Hf substituting for Ti (14-fold site) in Ti3Ru in P4/mmm (1 in 24) was studied in HSE06, where its density of states N(E) averaged over approximately E<sub>F</sub> ± 0.4 eV equals 0.792 states/eV per atom.